Computed values

Q: What does SevenNet-0 (machine-learned potential) give for the Fe-Cu-Ga compound FeCuGa$_{2}$ (#123) (+1.2% [001] uniaxial strain)?
A: The elastic strain energy is 0.254 meV/atom and the σ$_{uniaxial}$ (tensile > 0) is 0.533 GPa.

Task: estimate the PBEsol result for Mg$_{4}$NiPtS$_{8}$ (magnesium nickel platinum sulfide) (#12) (+1.6% [100] uniaxial strain).
Answer: elastic strain energy 1.058 meV/atom and σ$_{uniaxial}$ (tensile > 0) 1.154 GPa

Q: What does PBEsol give for Fe2Co5Ni (I4/mmm) (-3% uniaxial strain along [001], other dimensions held)?
A: The elastic strain energy is 9.120 meV/atom and the σ$_{uniaxial}$ (tensile > 0) is -8.984 GPa.

Task: estimate the PBEsol result for InGa3P2Sb2 (Cmm2) (-1.5% uniaxial strain along [100]).
Answer: elastic strain energy 1.801 meV/atom and σ$_{uniaxial}$ (tensile > 0) -1.431 GPa

Q: What does PET-MAD-S 1.6 (machine-learned potential) give for half-Heusler TiPtGe (#216) (+0.75% [110] uniaxial strain)?
A: The elastic strain energy is 0.509 meV/atom and the σ$_{uniaxial}$ (tensile > 0) is 1.330 GPa.

Task: estimate the EAM (force field) result for the Ti-Ta-Cu-Pt compound TiTaCu$_{5}$Pt (#25) (biaxially strained by -2.4% in the (001) plane).
Answer: elastic strain energy 9.006 meV/atom and mean biaxial stress (tension positive) -4.611 GPa

Task: estimate the PBEsol result for Cd$_{3}$Zn$_{2}$Se$_{2}$Te$_{3}$ (#160) (+6.75% shear, axes [1$\bar{1}$00] and [0001]).
Answer: elastic strain energy 6.185 meV/atom and σ$_{shear}$ 0.986 GPa

Q: What does PBEsol give for MgZn$_{2}$O$_{3}$ (magnesium zinc oxide) (#164) (biaxially strained by +0.8% in the (0001) plane)?
A: The elastic strain energy is 1.197 meV/atom and the mean biaxial stress (tension positive) is 2.671 GPa.

Task: estimate the MACE-MPA-0 (machine-learned potential) result for Rb$_{3}$CrTe$_{4}$ (rubidium chromium telluride) (#217) (-1.5% biaxial strain in (001), no Poisson relaxation).
Answer: elastic strain energy 1.703 meV/atom and mean biaxial stress (tension positive) -0.424 GPa

Q: What does SevenNet-0 (machine-learned potential) give for TaP (tantalum phosphide) (#63) (biaxially strained by +1% in the (001) plane) (remark: doubtful: it relaxed to a cell whose proportions differ from the given one's by over 8%)?
A: The elastic strain energy is 1.766 meV/atom and the mean biaxial stress (tension positive) is 1.810 GPa.

Q: What does PET-MAD-S 1.6 (machine-learned potential) give for tetragonal BaCu$_{2}$S$_{2}$ (-0.75% [110] uniaxial strain)?
A: The elastic strain energy is 0.219 meV/atom and the σ$_{uniaxial}$ (tensile > 0) is -0.523 GPa.

Task: estimate the EAM (force field) result for the Mg-Zr compound Mg$_{5}$Zr$_{4}$ (#139) (biaxially strained by +2% in the (110) plane).
Answer: elastic strain energy 3.939 meV/atom and mean biaxial stress (tension positive) 1.303 GPa